First-principles data

MgPt4CuGa2 [R-3m, No. 166] by DFT-r2SCAN => colour CIELAB (L*) 75, colour CIELAB (a*) 1, colour CIELAB (b*) 5, colour CIELAB (C*) 5
YZr2Ga9 [P4/mmm, No. 123] by DFT-r2SCAN => colour CIELAB (L*) 82, colour CIELAB (a*) 0.00, colour CIELAB (b*) -2, colour CIELAB (C*) 2
Co5Zn4 [I4/mmm] by DFT-r2SCAN => colour CIELAB (L*) 80, colour CIELAB (a*) 0.00, colour CIELAB (b*) 7, colour CIELAB (C*) 7
Ca3TiTa3N8 [R-3m, No. 166] by DFT-r2SCAN => colour CIELAB (L*) 60, colour CIELAB (a*) -5, colour CIELAB (b*) -7, colour CIELAB (C*) 8
Y4Rh3Ag [P4/mmm, No. 123] by DFT-r2SCAN => colour CIELAB (L*) 73, colour CIELAB (a*) 8, colour CIELAB (b*) 13, colour CIELAB (C*) 15
Ba4PAt3 [Cmmm, No. 65] by r²SCAN+rVV10 => colour CIELAB (L*) 42, colour CIELAB (a*) -11, colour CIELAB (b*) -7, colour CIELAB (C*) 13
SrCaCuGe2Si [Fmmm] by DFT-r2SCAN => colour CIELAB (L*) 72, colour CIELAB (a*) -2, colour CIELAB (b*) -3, colour CIELAB (C*) 3
La2MgNi4Si3 [P-4m2, No. 115] by DFT-r2SCAN => colour CIELAB (L*) 75, colour CIELAB (a*) -2, colour CIELAB (b*) 4, colour CIELAB (C*) 4